Simulation summary

compound  space group  method  result
Ti5Au2Si2  Cmce  DFT (r2SCAN)  calculated VBM–CBM gap 0.0 eV
CaPdZn  P-62m  DFT (r2SCAN)  electronic DOS at the Fermi energy 0.34 per eV per atom
Mn3Fe2V(PO4)6  P1  r2SCAN+U  K_0 138 GPa
Li2AgP4O12  P-1  DFT (r2SCAN)  net magnetic moment μ 0.0 Bohr magnetons per atom
Sr2DyMoO6  P21/c  r2SCAN+U  Dy 5d PDOS per atom integrated over occupied states 1.3; band center ε_5d − E_VBM of occupied Dy states -4.06 eV; Mo 4d PDOS per atom integrated over occupied states 3.5; band center ε_4d − E_VBM of occupied Mo states -4.98 eV; O 2p PDOS per atom integrated over occupied states 5.0; band center ε_2p − E_VBM of occupied O states -3.50 eV
CuIrTe4  C2/m  r2SCAN+rVV10  real part of the dielectric function at 633 nm -4.9; imaginary part of the dielectric constant at a wavelength of 633 nm 23
HfCo4Sn  F-43m  DFT (r2SCAN)  calculated VBM–CBM gap 0.0 eV
CH10AlFN2O6P2  Cmcm  r2SCAN+rVV10  shear modulus 12.9 GPa; Young's modulus (Y) 34.7 GPa; Poisson's ratio ν 0.35; theoretical density 1.97 g/cm^3; bulk modulus under hydrostatic loading 27.9 GPa; universal elastic anisotropy index 5.6
ZrIrP  Pnma  DFT (r2SCAN)  calculated energy gap including spin-orbit interaction 0.00 eV
ordered Ta0.5Nb0.5Mo  P4/mmm  DFT (r2SCAN)  Bader partial charge averaged over Ta sites 0.55 e; Bader partial charge averaged over Nb sites 0.58 e; Bader partial charge averaged over Mo sites -0.57 e
Ba3InBi3  P63/m  r2SCAN+rVV10 shifted to the HSE06 gap  refractive index extrapolated to infinite wavelength 3.13; optical permittivity ε_opt 9.77; n(589 nm) 3.51; double refraction at long wavelengths 0.576; optical anisotropy Δn (589 nm) 1.033; direct absorption onset at α = 1 μm⁻¹ 1.37 eV
PuAlB4  Pbam  DFT (r2SCAN)  Pu 6d PDOS per atom integrated over occupied states 2.5; Pu 6d-band center vs. E_F (occupied states) -4.52 eV; Pu 5f PDOS per atom integrated over occupied states 5.3; Pu 5f-band center vs. E_F (occupied states) -0.69 eV; Al 3p PDOS per atom integrated over occupied states 1.4; Al 3p-band center vs. E_F (occupied states) -5.88 eV
Y2MnIr3P4  P-4m2  DFT (r2SCAN)  Y 4d PDOS per atom integrated over occupied states 2.2; Y 4d-band center vs. E_F (occupied states) -3.20 eV; Mn 3d PDOS per atom integrated over occupied states 5.7; Mn 3d-band center vs. E_F (occupied states) -2.94 eV; Ir 5d PDOS per atom integrated over occupied states 7.9; Ir 5d-band center vs. E_F (occupied states) -3.84 eV
Ti2IrPt5  Pbam  DFT (r2SCAN)  electronic DOS at the Fermi energy 0.44 per eV per atom
Mg2MnF6  P-31m  r2SCAN+SOC  magnetocrystalline anisotropy K -0.15 MJ/m³; E_MCA -0.094 meV per magnetic atom
CaIrGa  Imma  DFT (r2SCAN)  mean Ca Bader volume 12.7 Å3; mean Ir Bader volume 24.8 Å3; mean Ga Bader volume 16.8 Å3